Calculated properties

La3Cu2AmO8 in P4mm by r²SCAN => energy of formation -2.81 eV per atom
Sr6SnO8 in Fm-3m, #225 by GW (G₀W₀@r2SCAN) => computed band gap 4.62 eV